Computed values

Calculations on RuIrSe4 in Pmn21 with r2SCAN+rVV10 yield a formation energy from the elements of -0.47 eV atom⁻¹.
With r2SCAN+rVV10, we obtain for SbB2O3F3 in P-1 a formation energy from the elements of -2.53 eV atom⁻¹.
With r²SCAN, we obtain for bismuth vanadate (BiVO4) in C2 a formation energy from the elements of -1.98 eV atom⁻¹.
With r2SCAN+rVV10, we obtain for Bi3GaSe6 in Pnma a formation energy from the elements of -0.46 eV atom⁻¹.
Calculations on Mg3MoN4 in C2/m with r²SCAN yield a formation energy from the elements of -0.87 eV atom⁻¹.
With HSE06, we obtain for Al2TeO6 in P42/mnm a formation energy from the elements of -2.22 eV atom⁻¹.
Calculations on Cr2Mn2Al in R-3m with r²SCAN yield a formation energy from the elements of -0.14 eV atom⁻¹.
Calculations on Bi2IrVTe6 in P21 with r2SCAN+rVV10 yield a formation energy from the elements of -0.30 eV atom⁻¹.
Calculations on LaGa3O6 in C2/c with r2SCAN+rVV10 yield a formation energy from the elements of -2.57 eV atom⁻¹.
With r2SCAN+U, we obtain for NiAlBO4 in Pnma a formation energy from the elements of -2.55 eV atom⁻¹.
With r2SCAN+rVV10, we obtain for Ru3P4 in I4122 a formation energy from the elements of -0.42 eV atom⁻¹.
With r²SCAN, we obtain for TiTa3C in P21/m a formation energy from the elements of -0.39 eV atom⁻¹.
With r²SCAN, we obtain for Fe2CuGe in P4/mmm a formation energy from the elements of -0.03 eV atom⁻¹.
Calculations on MgGeBi2 in P3m1 with r2SCAN+rVV10 yield a formation energy from the elements of -0.08 eV atom⁻¹.
Calculations on Nd2Zr3N3 in P4/nmm with r²SCAN yield a formation energy from the elements of -1.41 eV atom⁻¹.
Calculations on Ca3AlAs3 in P63/m with r²SCAN yield a formation energy from the elements of -1.17 eV atom⁻¹.